formula	space group	system	method	remark	result
the reaction NH* → H* + N* on Al/Ir-terminated IrAl(110)	-	-	rev-vdW-DF2	-	nitrogen-hydrogen distance in the activated complex (bond being broken) 1.52 Å; magnitude of the imaginary vibrational wavenumber at the saddle point, slab kept rigid 1158 cm-1; net QTAIM charge on the adsorbate in the transition state -1.43 e; zero-point vibrational energy correction to the forward reaction barrier -0.16 eV
a-Ta2O5 (4.7 OH/nm²)	-	(dimethylamino)trimethylsilane adsorbed, 1.27 nm² of surface per supercell	r2SCAN+rVV10	one patch of a glass that a learned potential made; the slab has a lower form	closest approach of the molecule's N to any surface Ta atom 2.60 Å; percentage elongation of the most stretched Si-N bond of the adsorbate 5 %; net charge of the adsorbed molecule by Bader charge analysis 0.09 e
antipolar Pbca phase of HfO2 with Ba substituted on 3.12% of the cation sites and 1.56% of the O sites vacant for charge compensation	-	in-plane lattice fixed to the polar phase's (111) plane at +3% biaxial strain, most stable orientation of this phase, one Hf31BaO63 special quasirandom structure	r2SCAN+rVV10	-	Ba effective coordination number 7.7; average bond length of Ba 2.643 Å; Hf effective coordination number 6.6; average bond length of Hf 2.145 Å; O effective coordination number 3.3; average bond length of O 2.145 Å
single Mo adatom on monolayer h-BN	-	-	r2SCAN+rVV10	-	shortest interatomic distance to N at the equilibrium adsorption site (lowest in energy) 3.08 Å; adatom z coordinate at its ground-state site, with the clean surface's topmost atom at z = 0 3.03 Å; Bader partial charge at the energetically preferred site 0.06 e; magnitude of the Hirshfeld atomic spin population N↑ − N↓ of the adatom at the minimum-energy site 5.71 μB
bare Si(100), with buckled dimers (p(2×2))	-	C atom (bonded to 3 H and F) of intact adsorbed CH3F, coverage 0.85 per nm²	r2SCAN ΔSCF on r2SCAN+rVV10 geometries	less sure, as electrons probably drifted into a level that the hole pulls down	C 1s BE (vs. E_vac of the adsorbate-free surface, one-point calibration to experiment) 292.38 eV
amorphous oxide with a metal composition of In:Ga:Zn = 3:1:2	-	Ga atom (bonded to 4 O; to 5 O without the defect; 3.35 Å from the defect) at interstitial H (charge -1; as H on metal; nearest metals Zn at 1.7 Å, Zn at 1.7 Å, In at 3.0 Å, In at 3.2 Å and Ga at 3.3 Å)	LAK on r2SCAN geometries	such values missed their lab check; a learned potential made the glass; the structure isn't a minimum in HSE06; usually not the lowest form at this charge; includes a lasting rearrangement of the glass	⁷¹Ga quadrupolar coupling constant C_Q -13.2 MHz
chlorinated m-HfO2(-111) with 9.2 Cl/nm²	-	ligand transfer Cl* + BBr3 → Br* + BClBr2, which hands Br to a top Hf atom (originally bonded to 4 O and 3 Cl), periodic surface cell, 1.31 nm² in area	r2SCAN+rVV10	this method missed its lab check on barriers; a far lower form of the product probably exists; a lower path may exist; includes the strain of a crowded layer	E_TS − E_products(ads) 1.56 eV
gas-phase reaction CH3NC(CH3)NCO → CH3NCCH2 + NHCO	-	-	r2SCAN-D4//ωB97M-V	the same calculation in ωB97M-V missed its lab check on main-group barriers	activation enthalpy at 298 K (one step) 168.9 kJ/mol
wurtzite GaN	-	Li-on-Ga substitution (LiGa)	r2SCAN meta-GGA	this charge state isn't settled	lithium Bader net charge at a total defect charge of 0 0.88 e
wurtzite AlN containing 8.33 at.% antimony relative to total cations	-	fully relaxed, single Al44Sb4N48 SQS	DFT-LDA	the same calculation in r2SCAN+rVV10 missed its lab check	thickness-mode electromechanical coupling coefficient kt² 2.3 %
4H-SiC	-	Ge-on-C substitution (GeC), 4H, C(h) site, charge state +2, 2 unpaired electrons, free-carrier scattering neglected, directionally averaged	r2SCAN + T-matrix and Boltzmann transport	this method missed its lab check on dopants that give free carriers; the defect's scattering is probably a little low; leaves out scattering by the defect's spin or reorientation; rough, as its electronic state depends on the k-points; the force constants are rough; sensitive to a small gap between the defect's levels	defect density required to reduce the lattice thermal conductivity by 10% at room temperature 1.1e+18 cm⁻³; defect density required to reduce the lattice thermal conductivity by 50% at room temperature 2.7e+19 cm⁻³
Ir(111)-(2×2)-O (θ = 1/4, fcc sites)	-	surface Ir atom (bonded to 9 Ir, and to Cl of the adsorbate; 1.2 Å below the adsorbate-free surface's top heavy atom) beside intact adsorbed AlMe2Cl, adsorption density 0.98 nm⁻²	RPBE ΔSCF on r2SCAN+rVV10 geometries	its lab check passed, but had no case like this; at best metastable, as a reacted form is lower	Ir 4f7/2 core-level binding energy (CLBE, Fermi-level reference, aligned to one measured peak) 60.47 eV; Ir 4f7/2 relative binding energy (substrate line set to zero) -0.34 eV
gaseous In(dmae)	-	dmae: 2-dimethylaminoethoxo	ωB97M-V//PBE0-D3(BJ)	-	ground-state spin multiplicity, M = 2S + 1 1
α-SnO	P4/nmm	interstitial B	HSE06 hybrid DFT	-	shortest B–O bond length, q = +1 1.36 Å
corundum (Al2O3)	-	Mg–H defect pair (Mg_Al–H_i), charge +1, spin 1/2, about C1 symmetry, nucleus: O with 3 Al at 1.80 to 1.84 Å, 2.67 Å from the atom with the most spin	r2SCAN on HSE06 geometries	this charge is never the stable one	eQV_zz/h at the ¹⁷O nucleus 3.55 MHz; Voronoi spin population of the atom 0.045 electrons
amorphous oxide with a metal composition of In:Ga:Zn = 1:2:1	-	O atom (bonded to 1 In, 1 Ga and 2 Zn at 1.92 to 2.41 Å), pristine, quenched model 4	r2SCAN with semicore states	such values missed their lab check; a learned potential made the glass	nuclear quadrupole coupling constant C_Q of ¹⁷O 2.01 MHz